Within r2SCAN, a Ga atom (bonded to 4 O; 3.66 Å from the defect) at interstitial H (charge -1; as a hydroxyl; nearest metals Zn at 2.4 Å, Zn at 2.5 Å, Ga at 2.5 Å, Ga at 2.5 Å and In at 2.8 Å) in amorphous InGaZnO4 (remark: not checked against measurements; a learned potential made the glass; metals trap two of the electrons, and in HSE06 such forms are almost never as stable as charge +1; without the cell's charged background, about 0.2 eV higher per unit of positive charge; with the core hole its sign may differ) is found to have an initial-state Ga 1s binding-energy shift (relative to its element's mean in the defect-free film) of -0.14 eV and an initial-state Ga 1s binding-energy shift (relative to the same atom without the defect) of -0.04 eV. The etch step (*O)3SiH + HF(g) + HF(g) → (*O)2SiHF + *OH + HF(g) (HF breaking the Si-O back bond, with a second HF as the proton's relay) on α-cristobalite SiO2(101) with 4.9 Si-H per nm² (1.63 nm² supercell) was studied in HSE06-D3(BJ)//r2SCAN+rVV10, where its theoretical gap of the thin slab with its surface states (before the step) equals 8.43 eV, its highest occupied level of the slab (before the step, relative to vacuum) equals -8.94 eV, its lowest unoccupied level of the slab (before the step, relative to vacuum) equals -0.51 eV, its theoretical gap of the thin slab with its surface states (at the transition state) equals 8.13 eV, its theoretical gap of the thin slab with its surface states (after the step, with any gaseous product gone) equals 8.08 eV and its highest occupied level of the slab (after the step, with any gaseous product gone, relative to vacuum) equals -8.73 eV. Within a collision-limit estimate on ωB97M-V//PBE0-D3(BJ), the gas-phase reaction ZrCl4(SMe2) → ZrCl4 + Me2S (remark: not checked against measurements) is found to have a log10 of an upper bound on the high-pressure rate constant in s⁻¹ (200 °C) of 9.6, a log10 of an upper bound on the high-pressure rate constant in s⁻¹ (300 °C) of 11.0 and a log10 of an upper bound on the high-pressure rate constant in s⁻¹ (400 °C) of 12.0. Within r2SCAN on r2SCAN+rVV10 geometries, a free-standing (011) film of 8 cation layers cut from polar orthorhombic (Pca21) HfO2 (polar axis c, with 4 H2O taken up on each face per 37 Å² cell) (remark: not checked against measurements) is found to have an energy of the crystal that it was cut from relative to the bulk monoclinic (P21/c) phase of 61.7 meV per cation. A Zn atom (neighbours O at 1.91, 1.97, 2.11, 2.31 and 2.41 Å; nearest metal Ga at 2.86 Å) in amorphous indium gallium zinc oxide with an atomic ratio of In:Ga:Zn = 1:4:1 (sample 1, generated by quenching, no defect introduced) was studied in r2SCAN ΔSCF (remark: not checked against measurements; a learned potential made the glass), where its core-level Zn 2p binding-energy shift (relative to its element's mean in the defect-free film) equals 0.65 eV. the dissociation of adsorbed HCHO into adsorbed HCO and adsorbed H on the Si-terminated (021) surface of C49-TiSi2 (indexed with a < c < b) was studied in rev-vdW-DF2 (remark: this method missed its lab check), where its energy of the transition state relative to the gas-phase reactant equals -0.83 eV. the anatase polymorph of TiO2 ((112) film, -0.5% epitaxial strain, C2/c phase, ideal anatase axes, a ≤ b) was studied in PBEsol on r2SCAN+rVV10 geometries (remark: this method missed its lab check), where its optical permittivity along a equals 6.88, its optical permittivity along b equals 6.88 and its optical permittivity along c equals 6.28. Interstitial O in zinc-blende AlAs in F-43m (neutral) was studied in r2SCAN + T-matrix (remark: not checked against measurements; rough, as an atom is too loosely held to be harmonic), where its resonant phonon-scattering frequency equals 0.55 THz. Within optB88-vdW//r2SCAN+rVV10, the reaction HfCp(OMe)3 → C8H13HfO3* + H* (by C-H scission; HfCp(OMe)3 = (cyclopentadienyl)trimethoxohafnium) at a full inhibitor layer of acetic acid (bound by AcOH → C2H3O2* + ½ H2; 7.6 per nm²), less one molecule per cell, on clean Ru(0001) (1.57 nm² surface unit cell) (remark: not checked against measurements) is found to have a transition-state energy (relative to the separated reactants) of 0.82 eV, an activation barrier (from the adsorbed state) of 1.79 eV, a shift of the transition-state energy by the inhibitor (inhibited less uninhibited surface, each at its best site) of 2.64 eV and a reaction energy (from the separated reactants to the adsorbed products) of 0.63 eV. Ru_4 on TiN(111) whose next N layer is fully replaced by O (most favorable adsorption geometry found, cluster unreacted with the surface) was studied in RPBE (remark: the same calculation in r2SCAN+rVV10 missed its lab check; an idealized termination), where its binding energy per atom against isolated adatoms (positive if bound) equals 1.07 eV, its energy to detach one atom as an isolated adatom equals 2.02 eV, its energy per atom relative to the bulk metal equals 2.80 eV and its binding energy per atom against free atoms (positive if bound) equals 3.17 eV. Ta on Si's site in diamond cubic Si in Fd-3m (in its lowest form at each charge) was studied in DD-r2SCAN, where its relaxation volume (charge -1, Fermi level at the valence band top) equals 9.6 Å³, its relaxation volume (charge -1, Fermi level at the conduction band bottom) equals 12.4 Å³, its slope of the formation energy with tensile biaxial strain in the (001) plane (charge -1, Fermi level at the valence band top) equals -75 meV/% and its slope of the formation energy with tensile strain under uniaxial stress along [110] (charge -1, Fermi level at the valence band top) equals -35 meV/%. Within harmonic transition-state theory on RPBE//rev-vdW-DF2, the reaction Mo((CH3)3CN)2Cl2* + Si* → Mo((CH3)3CN)2Cl* + SiCl* on Mo(110) is found to have a log10 of the forward rate constant in s⁻¹ (200 °C, per site at unit coverages) of -2.3, a log10 of the forward rate constant in s⁻¹ (300 °C, per site at unit coverages) of 0.2, a log10 of the forward rate constant in s⁻¹ (400 °C, per site at unit coverages) of 2.0 and a log10 of the backward rate constant in s⁻¹ (300 °C, per site at unit coverages) of 2.7.